Compound	Space group	Case	Functional	Work function φ [eV]
CrB-type WB (150)	-	-	GGA-PBEsol	4.82
Fe2PdPt (111)	P4/mmm	-	r²SCAN	4.62
Pt2CuSi (110)	Pnma	-	r²SCAN	5.07
ZrZnAlGe (112)	I-4m2	-	r²SCAN	3.81
Ti2Os (01-12)	P-3m1	-	r²SCAN	3.99
Ni2Sn (10-12)	P6_3/mmc	ISPIN = 1	r²SCAN	4.42
ScSiSe (001)	P4/nmm	-	r²SCAN	5.86
ordered RhIn0.5Al0.5 (110)	P4/mmm	-	r2SCAN+rVV10	4.69